GGA-PBEsol gives the (10-10) surface plane of dilithium hexafluorozirconate (Li2ZrF6) (P-31m) (17.2 Å film) an electron affinity χ of 2.0 eV. PET-OMAD-S (machine-learned potential) predicts that zinc-blende copper monochloride(110) (F-43m) (5.6 Å film) has a specific surface energy of 0.0 J/m². GGA-PBEsol gives hexagonal-diamond germanium(10-11) (P63/mmc) (7.7 Å film, hydrogen-capped) a γ (relative to bulk and molecular H2) of 0.458 J/m². GGA-PBEsol gives C6 Cr4 Nb1 Ta1 (Pmmm) (remark: doubtful) a magnetic moment of 0.4 μ_B/atom. GGA-PBE gives Hf1 N3 Ti2(010) (C2/c) (9.2 Å film) an electron work function of 2.9 eV. GGA-PBE gives the (001) surface of ε-FeSi (P213) (11.1 Å film) (remark: doubtful) an electron work function of 4.6 eV. GLLB-SC predicts that wurtzite zinc monoselenide(10-10) (13.8 Å film) has a calculated direct band gap of 2.845 eV. As measured, bulk ZnSe (wurtzite, P63mc) has a band gap of 2.8 eV. MACE-MPA-0 (machine-learned potential) gives Cd1 O8 Sn2 Zn3 (Pm) a bulk modulus of 132 GPa. GGA-PBE predicts that a neutral Au-on-Mg antisite in B2 MgAu (Pm-3m) (32-atom cell) has a density of states within about 0.4 eV of the Fermi energy of 0.278 states/eV per atom. GGA-PBEsol predicts that Hf2 O12 Si3 Ti1 (P2) has a me* of 2.44 m_e. GGA-PBEsol predicts that O_N in delta-titanium(III) nitride (1 in 16) has a density of states within about 0.4 eV of the Fermi energy of 0.400 states/eV per atom. r²SCAN predicts that As4 Fe1(001) (C2/c) (20.7 Å film) (remark: doubtful) has an electron work function of 5.0 eV. r²SCAN gives V_Ti (q = 0) (site 1 of 2) in Hf1 N4 Ti3 (R-3m) (32-atom cell, from the pure elements) an E_f of 3.4 eV. GGA-PBEsol gives a neutral In vacancy in Sc2InGaO6 (R3) (40-atom cell) a total magnetic moment per cell of 2.997 Bohr magnetons and a maximum atom-resolved spin moment of 0.394 Bohr magnetons. revTPSS predicts that Bi_Sn (next to 3 S and 3 Se) in a sheet of S2 Se4 Sn3 (1 in 9) (remark: doubtful) has a total magnetic moment per cell of 0.500 Bohr magnetons and a maximum atom-resolved spin moment of 0.044 Bohr magnetons. PET-OMat-S (machine-learned potential) gives BeFeNiSi (F-43m) a bulk modulus of 223 GPa. GGA-PBE gives aluminum orthoarsenate (AlAsO4) (I-4) a me* of 0.59 m_e. PBE+D3 gives V_Zn (q = 0) (site 3 of 3) in S3 Te2 Zn5 (C2) (40-atom cell, from the pure elements) (remark: doubtful: it includes the strain energy of another functional's geometry) an E_f of 2.4 eV. GGA-PBE predicts that elemental ruthenium (Ru) (Cmcm) has a density of states within about 0.4 eV of the Fermi energy of 0.799 states/eV per atom. HSE06@PBE gives Mg2 O3 Zn1 (P-3m1) (under +1.2% of biaxial strain in the (0001) plane ({111} on the underlying cubic axes)) a calculated widest gap in the density of states around EF of 5.158 eV and a calculated E_gap (HOMO-LUMO) of 5.158 eV. RPBE predicts that L1₀-ordered AgAu has a formation energy per atom of -0.1 eV per atom. When Ag0.5Au0.5 (alloy, Fm-3m) is measured, the formation enthalpy is -0.95 kcal/mol (solid solution). GGA-PBEsol gives Se_N in N1 Zr2 (P42/mnm) (1 in 8) an energy of substitution of 3.1 eV. GGA-PBEsol predicts that Mo6 W1(110) (C2/m) (4.3 Å film) has a mean nearest-neighbour (NN) spacing of 2.457 Å, a z_max − z_min of the slab's atomic positions of 3.149 Å and a min. internuclear distance of 2.434 Å. r²SCAN gives a 2D sheet of α-platinic oxide (P-3m1) (4 layers) a me* of 0.91 m_e.